First-principles data

r2SCAN+D4 gives the (0001) surface of La3N2F2 [R-3m] a surface formation energy of 0.13 J m⁻².

r²SCAN predicts that triclinic Ge3Si5B20(1-12) [P1] (remark: may be polar) has a surface formation energy of 2.48 J m⁻².